Computed values

compound  method  specific surface energy [J m-2]  chemical potential at which the surface clears [eV]  average surface stress [N/m]  distance to the nearest boundary in the phase diagram [eV]  ΔE$_{seg}$ [eV]
Bi in the Si(001) surface at a strain of +1.5% and Sb chemical potential Δμ = −0.46 eV  Ours   (LDA)  0.908  -0.933  0.198  0.47  -1.67